When neutral V_In (2-fold site) in KCo₂In₉ (P6/mmm) (24-atom cell) is calculated with DFT (PBE), the avg. 1NN radial relaxation around the defect (+ outward, − inward) is 0.077 Å and the displacement d_max of the most displaced host atom is 0.169 Å.
We ran rVV10 on neutral Bi_Ge in GeBi₂Te₄ (R-3m) (28-atom cell) and found that its avg. 1NN radial relaxation around the defect (+ outward, − inward) is 0.112 Å and its displacement d_max of the most displaced host atom is 0.178 Å.